Calculated properties

Compound & Symmetry & System & Method & Remark & N↑ − N↓ in the atom's Voronoi cell [electrons] \\
\hline
diamond cubic Si & Fd-3m & Cu on Si's site, charge 0, spin 1/2, about Cs symmetry, nucleus: Si with 1 Cu at 2.28 Å and 3 Si at 2.32 to 2.37 Å, 3.8 Å from the atom with the most spin & r2SCAN on HSE06 geometries & not the lowest state that a search found; not HSE06's ground state; may be spin-contaminated; sensitive to the k-mesh & 0.079 \\
monoclinic hafnia & P21/c, No. 14 & interstitial titanium atom (Ti_i), charge -1, spin 1/2, about C1 symmetry, nucleus: Hf with 7 O at 2.03 to 2.27 Å, 5.09 Å from the atom with the most spin & PBEsol on HSE06 geometries & - & 0.010 \\
4H-SiC & P63mc & interstitial N, 4H polytype, charge 0, spin 1/2, about Cs symmetry, nucleus: Si with 4 C at 1.79 to 1.88 Å, 1.79 Å from the atom with the most spin, mean of 2 alike & DD-PBE0 on HSE06 geometries & - & 0.010 \\